SrS(100)/LaYO3(001) by r²SCAN+rVV10 with HSE06 band edges => valence band step from LaYO3 to SrS 0.516 eV, conduction band step from LaYO3 to SrS -2.42 eV
Cmcm CaSO4(010) on P63mc CdS(11-20) by r²SCAN+rVV10 => interface separation energy 0.547 J/m², smallest cross-interface atomic separation 2.42 angstrom, dipole-induced potential shift at the interface -0.328 eV
TiN on amorphous HfSiO4 by r²SCAN with HSE06 band edges (remark: a learned potential made the glass; doubtful) => barrier height ΦBp 4.92 eV
hexagonal La(0001) on an InGaZnO4(11-20) substrate by r²SCAN+rVV10 (remark: this method failed a lab check: work of separation) => interface separation energy 3.14 J/m²
Pd(111)/LiTaO3(10−10) by r²SCAN+rVV10 => equilibrium interface separation deq 1.91 angstrom
CaTiO3(010) on a TiO2(101) (I41/amd) substrate, fit 3 by r²SCAN+rVV10 => interface separation energy 1.21 J/m², smallest cross-interface atomic separation 1.75 angstrom, dipole-induced potential shift at the interface -2.06 eV
a-Al0.9Si0.1O0.34N0.8/4H-SiC heterojunction by r2SCAN meta-GGA (remark: a learned potential made the glass) => dielectric film density 2.94 g/cm^3, insulator ε∞ 3.77
CaRh2O4 (space group Pnma) by r2SCAN meta-GGA => net spin moment 0.00 Bohr magnetons per atom